## ordered FeSi1.25Ge0.75 (#5)
WC results
remark: doubtful: it includes the strain energy of another functional's geometry
excess enthalpy over a mechanical mixture of P42/mnm FeGe2 and P42/mnm FeSi2: 15.15 meV per atom